{"formula": "a free-standing (001) film of 6 cation layers cut from monoclinic (P21/c) ZrO2", "case": "2×1 cell, bare, doped with 2 In for Zr and 1 O vacancy per 54 Å² cell, dopants in the second cation layer", "xc": "r²SCAN on r²SCAN+rVV10 geometries", "remark": "the same calculation in r2SCAN+rVV10 missed its lab check; the doped film is only metastable with the dopants in the middle", "In segregation energy relative to the film centre, negative when favourable [eV per In]": -0.325}
{"formula": "free-standing wurtzite (P6_3mc) GaN(0001) slab with 7 cation layers", "case": "2×2 surface cell, positive face with 3 OH⁻ added, negative face with 3 H⁺ added, 1 In replacing Ga per 35 Å² cell, located in the positive face's outermost cation layer", "xc": "LDA on r²SCAN+rVV10 geometries", "remark": "the same calculation in r2SCAN+rVV10 missed its lab check", "In segregation energy relative to the film centre, negative when favourable [eV per In]": -1.250}